DFT results

| crystal | symmetry | system | method | remark | result | experiment |
|---|---|---|---|---|---|---|
| Au₂Hf₃ | I4/mmm | - | r²SCAN | - | DOS near EF (about ±0.2 eV) 1.007 states/eV per atom | - |
| AuGeP₃Si | Cm | - | GGA-PBEsol | - | calculated band-gap energy 0.00 eV | - |
| CuPO2 | I-42d | - | MS0 | - | DOS near EF (about ±0.2 eV) 0.360 states/eV per atom | - |
| Cd₅STe₄ | Imm2 | - | HSE | - | calculated band-gap energy 1.33 eV | - |
| Co₂Si₂Y | I4/mmm | at the lattice parameters of CaCo₂Si₂ | GGA-PBEsol | without LO-TO splitting | highest-frequency Γ mode without LO–TO splitting 396 1/cm | - |
| NiAs-type AlP | P63/mmc | - | r²SCAN | without LO-TO splitting | highest-frequency Γ mode without LO–TO splitting 458 1/cm | - |
| InMgRhTi | F4̄3m | - | GGA-PBEsol | - | hole eff. mass (directional harmonic avg.) 0.936 m_0; isotropic shear modulus μ (Hill approximation) 39.14 GPa; Hill-averaged Young's modulus 106.8 GPa; second-order elastic constant C11 151.6 GPa; second-order elastic constant C12 120.3 GPa | - |
| Br₈HfZr | P2 | - | B3LYP+SOC | - | calculated band-gap energy 4.30 eV | - |
| O₇Pb₂SrZr | C2 | - | r²SCAN | - | hole eff. mass (directional harmonic avg.) 1.967 m_0 | - |
| AsIn₂P | P2₁/m | - | GFN1-xTB (tight binding) | without LO-TO splitting | highest-frequency Γ mode without LO–TO splitting 368 1/cm | - |
| CaZrO3 | R-3c | - | r2SCAN+D3(BJ) | - | enthalpy of formation -3.61 eV per atom | CaZrO3 (Pnma): formation enthalpy = -1765.2 kJ/mol (298 K) |
| Cu₂Eu₂In | Immm | - | GGA-PBEsol | - | calculated density 8.180 g/cc; avg. NN distance rNN 2.760 Å; unit-cell parameter a 4.414 Å; b 5.748 Å; cell length c 8.734 Å; ⟨d⟩ from the Eu site to its 15 NNs 3.364 Å | - |
| Al₃InN₂Sb₂ | Cm | - | BEEF-vdW | - | enthalpy of formation -0.28 eV per atom | - |
| MgFeF6 | R-3 | +2.4% biaxial strain in the (0001) plane | HSE | - | highest spin moment of any atom 3.578 μB | - |
| B8 baria | - | [11̄00] axis strained uniaxially by +1.2% | WC | - | V/N 20.3 Å³ per atom | - |
| Y₂Se₃ (diyttrium triselenide) | C2/m | +3% equibiaxial strain in (001), other strain components zero | HSE | without LO-TO splitting | highest-frequency Γ mode without LO–TO splitting 216 1/cm | - |